Calculated properties

titanium niobium tungsten carbide (Ti2NbWC3) (Cm), (001) biaxial strain, ε = +1.2% by DFT (PBEsol) (remark: doubtful: the average over energy may be far from the value at the Fermi level itself, and can even change the other way) -> density of states within about 0.2 eV of the Fermi energy 0.397 states/eV per atom